First-principles data

diamond (C), Be_{C}–Sn_{C} center, charge -1, spin 1/2, about C3v symmetry, nucleus: Sn with 6 C at 1.93 to 2.46 Å and 1 Be at 1.96 Å, part of the defect, 1.96 Å from the atom with the most spin by hybrid DFT (HSE06) (remark: the isotropic part lacks core polarization) → smallest-magnitude ¹¹⁹Sn A-tensor principal component -6252 MHz, intermediate-magnitude principal component of the tin-119 hyperfine interaction -6252 MHz, principal ¹¹⁹Sn hyperfine coupling constant of largest magnitude -7382 MHz
tetragonal rutile O2Sn, Zn_{Sn}, charge 0, spin 1, about C2v symmetry, nucleus: Sn with 6 O at 2.01 to 2.08 Å, 4.71 Å from the atom with the most spin, mean of 2 alike by hybrid DFT (HSE06) (remark: a lower, rearranged state exists; the isotropic part lacks core polarization) → smallest-magnitude ¹¹⁹Sn A-tensor principal component 6.92 MHz, intermediate-magnitude principal component of the tin-119 hyperfine interaction 7.04 MHz, principal ¹¹⁹Sn hyperfine coupling constant of largest magnitude 7.40 MHz